DFT results

1. V₅O₁₂ (P1, no. 1), Ti_V defect (site 5 of 5), 20% Ti: r2SCAN+D3(BJ)-ATM M_tot per cell 0.000 μB, maximum atom-resolved spin moment 0.000 μB
2. Zn₄S₃Te (R3m, no. 160), neutral V_Zn defect (site 1 of 4), 32-atom cell: LDA (remark: doubtful) M_tot per cell 0.000 μB
3. indium disilicate (In₂Si₂O₇) (Fd3̄m, no. 227), Au_Si defect, 1 in 8: GGA-PBEsol M_tot per cell 0.999 μB, maximum atom-resolved spin moment 0.357 μB
4. CsAg₃F₆ (P1, no. 1), Cd_Ag defect (site 1 of 3), 1 in 9: r²SCAN (remark: doubtful) M_tot per cell 1 μB, maximum atom-resolved spin moment 0.449 μB
5. ZrOTe (P4/nmm, no. 129), I_Te defect, 1 in 8: LMBJ (remark: doubtful) M_tot per cell 1 μB
6. As2S5 (C2/c), I substituting for S (site 2 of 3), 1 in 20: rVV10 (remark: doubtful: the moment doesn't fit the electron count, so bands are partly filled on this k-mesh) M_tot per cell 0.799 μB, maximum atom-resolved spin moment 0.134 μB
7. Na₂CaSnBr₆ (R3, no. 146), Mg_Na defect (site 2 of 2), 1 in 6: PBEsol+D3(BJ) M_tot per cell 1 μB, maximum atom-resolved spin moment 0.702 μB
8. 6H-Ba₃SrTa₂O₉, neutral V_Ta defect, 30-atom cell: GGA-PBEsol (remark: doubtful: the cell, or its vacuum, may be too small for this result) M_tot per cell 1 μB, maximum atom-resolved spin moment 0.245 μB